Computed values

Crystal & Symmetry & System & Functional & Result \\
\hline
tetragonal BaHgAsH & #129 & under biaxial strain of -1% in the (001) plane & LDA & average volume per atom 21 Å³/atom \\
orthorhombic Ti3TaO7 & #20 & - & r2SCAN & density of states N(E) averaged over approximately EF ± 0.4 eV 0.442 states/eV per atom; DOS spin polarization near EF 80.85 %; maximum local spin moment 0.703 Bohr magnetons \\